DFT results

trigonal ordered Sn0.25Si0.25Ge0.5 in P3m1, no. 156, neutral Sn monovacancy (site 3 of 3), 36-atom cell, μi = μi(pure element)
functional: GGA-PBEsol
remark: doubtful: it includes the strain energy of another functional's geometry
defect formation energy: 2.3 eV

monoclinic WTi3Si8 in C2, no. 5, neutral Ti monovacancy (site 2 of 2), 36-atom cell, μi = μi(pure element)
functional: r²SCAN+D3(BJ)
remark: doubtful: it includes the strain energy of another functional's geometry
defect formation energy: 2.3 eV

tetragonal SnInLa4Ge4 in P4/m, no. 83, neutral antisite Sn on the Ge sublattice, 30-atom cell, μi = μi(pure element)
functional: PBE+D3(BJ)
remark: doubtful: it includes the strain energy of another functional's geometry
defect formation energy: 0.2 eV

tetragonal VNb2CN2 in I4/mmm, no. 139, neutral antisite Nb on the vanadium sublattice, 30-atom cell, μi = μi(pure element)
functional: WC
remark: doubtful: it includes the strain energy of another functional's geometry
defect formation energy: -0.4 eV

tetragonal ordered Sn0.5Ge0.25Si0.25 in P-4m2, no. 115, neutral antisite Sn on the Ge sublattice, +0.5% biaxial (001) strain, 32-atom supercell, elemental reference states
functional: SevenNet-0 (machine-learned potential)
defect formation energy: 0.2 eV

Au2Bi in Fd-3m, neutral Au vacancy, 24-atom cell, Bi-rich
functional: GGA-PBE
remark: doubtful
defect formation energy: 0.6 eV

monoclinic TiZrSe2Te2 in P2/m, no. 10, neutral Zr monovacancy, (001) biaxial strain ε = -0.8% (indexed on the ordered crystal's axes), 24 atoms per cell, elemental reference states
functional: revTPSS
remark: doubtful: it includes the strain energy of another functional's geometry
defect formation energy: 4.6 eV

monoclinic Zr4HfC2N3 in Cm, no. 8, neutral Zr monovacancy (site 2 of 4), 30-atom cell, μi = μi(pure element)
functional: r²SCAN+rVV10
remark: doubtful
defect formation energy: 3.7 eV